Calculated properties

When the dissociation of adsorbed MoOBr₃ into adsorbed MoOBr₂ and Br on Mo(110) is calculated with RPBE//rev-vdW-DF2 (remark: further bonds break past the saddle), the barrier height from the adsorbed reactant to the transition state is 0.06 eV.